DFT results

With transition-state theory on PBEsol with r2SCAN+rVV10's prefactor, we obtain for a single Mo adatom on Cu(100) with Si in a quarter of its top layer (remark: not checked against measurements; the adatom is metastable, as it's lower once it enters or rearranges the surface; functionals disagree on its spin; the added element's arrangement is assumed) an adatom hop rate per path along the easy diffusion direction at 25 °C of 6.3e-06 s⁻¹, an adatom hop rate per path along the easy diffusion direction at 100 °C of 0.024 s⁻¹, an adatom hop rate per path along the easy diffusion direction at 250 °C of 280 s⁻¹ and an adatom hop rate per path along the easy diffusion direction at 400 °C of 51000 s⁻¹.